DFT results

| compound | system | functional | remark | result |
|---|---|---|---|---|
| diamond (C) | (Mg_C–Sn_C) defect complex, charge +1, spin 1/2, about Cs symmetry, nucleus: Mg with 9 C at 1.83 to 2.07 Å and 1 Sn at 2.26 Å, part of the defect, 3.71 Å from the atom with the most spin | PBEsol on HSE06 geometries | - | e²qQ/h for ²⁵Mg -8.19 MHz; spin density integrated over the atom's Voronoi cell 0.017 electrons |
| a-In-Ga-O (cation ratio In:Ga = 1:5) | O atom (bonded to 3 Ga; 1.62 Å from the defect) at an O vacancy holding two H (charge +2; as one H on metal and a hydroxyl; the missing O was bonded to 1 In and 2 Ga; nearest metals Ga at 1.8 Å, Ga at 1.9 Å, In at 2.5 Å, Ga at 3.2 Å and Ga at 3.6 Å) | r2SCAN | not checked against measurements; a learned potential made the glass; without the cell's charged background, about 0.2 eV higher per unit of positive charge; with the core hole its sign may differ | initial-state O 1s core-level binding energy shift relative to the O average in the defect-free film -0.09 eV; defect-induced initial-state shift in the O 1s binding energy of the same atom 0.57 eV |
| initially bare Ge(100), with buckled dimers (p(2×2)), then modified (added Cl: 6.3 per nm²) | recoil ejection of GeCl from the surface, kick along the outward normal to the group GeCl as a whole, which has 3 Ge-Ge bonds to the surface and whose Ge lies 2.03 Å below the highest atom, 1.28 nm² cell at 0 K, one trajectory after a recoil of 6.591 eV | r2SCAN molecular dynamics | - | ΔE_pot at 15.8 fs 0.79 eV; ΔE_pot at 32.64 fs 2.25 eV; ΔE_pot at 51.77 fs 3.23 eV; ΔE_pot at 78.95 fs 3.59 eV; ΔE_pot at 105.03 fs 3.84 eV; ΔE_pot at 131.23 fs 4.13 eV |
| fluorinated m-HfO₂ (001) with bridging F at 7.6 per nm² | recoil ejection of HfF2 from the surface, HfF₂ incl. shared ligands, outward surface-normal kick, 4 Hf-O, 2 F-Hf surface bonds, Hf 1.13 Å below the top atom, 1.06 nm² cell, 0 K | r2SCAN | - | mean Hf–O anchoring bond length, pre-kick 2.05 angstrom; mean F–Hf anchoring bond length, pre-kick 2.12 angstrom; mean Hf-F bond length within the group before the kick 2.10 angstrom; net Bader charge on the group before the kick 1.14 e; q(Hf) of the kicked atom (Bader partitioning, before recoil) 2.63 e; average QTAIM charge of the Hf atoms directly bonded to it before the impulse 2.66 e |
| amorphous SiO₂ surface bearing 4.1 OH per square nanometre | etch step (*O)3Si(OH) + HF(g) + HF(g) → (*O)2SiF(OH) + *OH + HF(g) (HF breaking the Si-O back bond, with a second HF as the proton's relay), initial Si site coordination: 4 O at 1.60/1.63/1.64/1.64 Å, A_cell = 1.45 nm² | transition-state theory on r2SCAN+rVV10 | this method missed its lab check on barriers; one patch of a glass that a learned potential made; one site of one small amorphous model; the surface is metastable, as it has a lower form | log10 of the unimolecular rate constant in s⁻¹ at 25 °C, adsorbed state to transition state -7.9; log10 of the unimolecular rate constant in s⁻¹ at 250 °C, adsorbed state to transition state 0.7; log10 of the unimolecular rate constant in s⁻¹ at 600 °C, adsorbed state to transition state 5.2 |
| GaMe3 adsorbed on bare rutile GeO2(110) | coverage 0.93 per nm², intact | r2SCAN+rVV10 | at best metastable, as a reacted form is lower in r2SCAN+rVV10 | shortest interfacial Ga-O bond, adsorbate Ga to substrate O 2.18 angstrom; largest adsorption-induced change in Ga-C bond length 0.068 angstrom; largest adsorption-induced change in C-H bond length 0.018 angstrom |
| F⁻ attack on B(OH)₂–OSi(OH)₃ with B–O bond rupture in water (molecular model of borosilicate glass) | plus 4 explicit H2O, etchant conc. 1 M, proceeding associatively | ωB97M-V/C-PCM//B3LYP-D4 | this method missed its lab check; the change with temperature is unreliable | common logarithm of the transition-state theory (TST) rate per bond per second in 1 molar etchant at 80 °C 3.7 |
| clean (110) surface of tungsten | C atom (bonded to H and 2 C, and to W of the surface) of intact adsorbed HfCp(NMe2)3, surface concentration Γ = 0.88 nm⁻² | r2SCAN+rVV10 | partly dissociated, with a bond stretched by over 18% | internuclear distance of the carbon-hydrogen bond 1.08 angstrom; minimum C–C bond length 1.49 angstrom; largest bond length d(C–C) 1.51 angstrom; distance from adsorbate C to the bonded surface W atom 2.26 angstrom; height z (z = 0 at the top heavy atom of the adsorbate-free surface) 2.1 angstrom |